Calculated properties

hexagonal YZrCu2Ge2 in P-6m2, hexagonal | SOGGA11 | formation energy: -0.75 eV/atom
rhombohedral SnHg3SeTe3 in R3m, rhombohedral | DFT (PBEsol) | density of states within about 0.2 eV of the Fermi level: 0.339 states/eV per atom
rhombohedral CsAuBr6 in R-3, rhombohedral | DFT (PBEsol) | volume: 31.5 Å³/atom
cubic Rh2As in Fm-3m, cubic | DFT (r2SCAN) | volume: 15.4 Å³/atom
orthorhombic Al2Co3RhNi2 in Fmmm, orthorhombic | N12 | density of states within about 0.4 eV of the Fermi level: 1.276 states/eV per atom | spin polarisation near the Fermi level: -43.95 % | largest spin moment on one atom: 1.237 μB
LiNbO3-type zinc tin trioxide in R3c, rhombohedral | rigid-ion Morse (force field) | volume: 11.0 Å³/atom
YScInN3 in P3m1, -2.25% biaxial strain in the (10-10) plane, other dimensions held | DD-RSH-CAM | calculated smallest direct gap: 3.178 eV
monoclinic ordered Cd0.75Zn0.25Se in Cm, monoclinic | r²SCAN+D3(BJ) | hole mass (harmonic mean over directions): 0.303 m_e
Mo3Al5 in Cmmm | DFT (r2SCAN) (remark: without LO-TO splitting) | highest zone-center phonon frequency: 405 cm-1
orthorhombic AlB3P2Sb2 in Cmm2, orthorhombic | DFT (r2SCAN) | lattice constant a: 7.168 Å | lattice constant b: 7.324 Å | lattice constant c: 5.197 Å | density: 4.442 g/cm³ | mean distance to the nearest neighbour: 2.150 Å
monoclinic Ba4PtP in P2/m, monoclinic, +1% biaxial strain in (010), no Poisson relaxation | DFT (r2SCAN) (remark: without LO-TO splitting) | highest zone-center phonon frequency: 206 cm-1
cubic ordered MgTe0.75Se0.25 in P-43m, cubic | DFT-LDA | volume: 30.3 Å³/atom